DFT results

With transition-state theory on r2SCAN+rVV10, we obtain for an isolated Cu adatom on Cu(111) with 0.25 ML of Ti substituted into the surface layer (remark: not checked against measurements; the added element's arrangement is assumed; the prefactor is assumed, and may be tenfold off) a per-path rate constant for adatom exchange with a surface atom at 25 °C of 1.7 s⁻¹, a per-path rate constant for adatom exchange with a surface atom at 100 °C of 480 s⁻¹, a per-path rate constant for adatom exchange with a surface atom at 250 °C of 300000 s⁻¹ and a per-path rate constant for adatom exchange with a surface atom at 400 °C of 1.1e+07 s⁻¹.